With GGA-PBEsol, we obtain for LaMn2Sn2N (Cmmm) a mass per unit volume of 7.900 g/cm3, a mean nearest-neighbour (NN) spacing of 2.436 Å, an a-axis length of 5.741 Å, a unit cell dimension b of 5.782 Å, a cell length c of 6.335 Å and an average distance from the Sn site to its 5 nearest neighbors of 2.712 Å.
With WC+SOC, we obtain for orthorhombic V2NbGe2Si4 (#42) an electronic density of states near the Fermi level (within about 0.2 eV) of 0.395 states/eV per atom.
Calculations on rhombohedral Ti2Al3Ta2 (#166) with EAM (force field) yield a bulk modulus of 109 GPa.
With PBEsol+U, we obtain for orthorhombic Cu4PbCdO6 (#25) an electronic density of states near the Fermi level (within about 0.4 eV) of 0.313 states/eV per atom.
Calculations on orthorhombic AlCdH5 (#71) with r2SCAN meta-GGA yield a volume per atom of 10.5 Å^3/atom.
With DSH, we obtain for C2H5AsO2 (P1) (at 4 GPa) a computed E_gap of 6.83 eV.
With optB88-vdW, we obtain for tetragonal VPb2O4 (#139) a volume per atom of 14.0 Å^3/atom.
Calculations on tetragonal SnCuPd2 (#123) with TM yield a computed E_gap of 0.00 eV.